GaSe, 2D sheet
functional: PBE0@PBE
calculated minimum direct band gap: 3.376 eV

SnGeSe₄, 2D sheet
functional: HSE06@PBE
calculated minimum direct band gap: 0.897 eV

trigonal InGaP₂ (space group P3m1, trigonal), biaxially strained by -1.2% in the (0001) plane
functional: PET-MAD-S 1.6 (machine-learned potential)
frequency of the lowest Γ-point optical mode (negative values denote imaginary frequencies): 65.33 cm^-1

BiAlO3 (space group R3m), +1% biaxial strain in the (0001) plane
functional: GLLB-SC
calculated minimum direct band gap: 5.128 eV

monoclinic AgCuS₂ (space group P2₁/c, monoclinic), biaxially strained by +1.2% in the (001) plane
functional: PBE
lattice parameter along the a axis: 5.644 Å
cell length b: 4.822 Å
unit-cell edge length c: 6.042 Å
mass density: 4.871 g cm⁻³
mean NN distance: 2.328 Å
shortest Ag nearest-neighbour distance: 2.462 Å

tetragonal ZnGeS₂ (space group P4mm, tetragonal)
functional: optB88-vdW
density of electronic states g(E) within roughly 0.2 eV on either side of the Fermi level: 0.144 states/eV per atom

hexagonal YB₂ (space group P6/mmm, hexagonal), constrained to the ScB₂ lattice
functional: rev-vdW-DF2
density of electronic states g(E) within roughly 0.2 eV on either side of the Fermi level: 0.401 states/eV per atom
mean Fermi speed: 5.376 10⁵ m/s

Hf2ZrTiN4 (space group Cm), -3% biaxial strain in the (010) plane
functional: PBE
volume per atom: 11 A^3/atom

orthorhombic MnNiF₄ (space group Cmmm, orthorhombic)
functional: CHGNet 0.3.0 (machine-learned potential)
volume per atom: 13 A^3/atom

orthorhombic HfZr₂TiO₈ (space group Cmm2, orthorhombic)
functional: PBEsol
volume per atom: 12 A^3/atom

defect chalcopyrite CdGa₂Te₄ (space group I-4, tetragonal), biaxially strained by +2% in the (100) plane
functional: HSE06@PBE
calculated energy band gap: 1.7 eV

rhombohedral In₈P₇As (space group R3, rhombohedral), -3.6% strain along the [0001] axis, no transverse cell relaxation
functional: r2SCAN
E_strain: 11.86 meV per atom
applied uniaxial stress (σ > 0 for tension): -4.473 GPa

monoclinic Li₆F₅Br (space group P2/m, monoclinic)
functional: PBE
lattice parameter along the a axis: 6.160 Å
cell length b: 3.047 Å
unit-cell edge length c: 7.305 Å
mass density: 2.645 g cm⁻³
mean NN distance: 2.010 Å
conventional unit-cell parameter β: 97.39 degrees

cubic InWO₃ (space group Pm-3m, cubic), relaxed from R3c
functional: PBE
volume per atom: 13 A^3/atom

SbZn3 (space group Pm-3m), on the lattice of TiZn3
functional: PBEsol
remark: doubtful
mean Fermi speed: 12.64 10⁵ m/s

rocksalt ZrN, +3% strain along the [111] axis, no transverse cell relaxation
functional: PBEsol
mean NN distance: 2.299 Å
shortest N nearest-neighbour distance: 2.299 Å
longest N–X distance (X = first-shell neighbor): 2.299 Å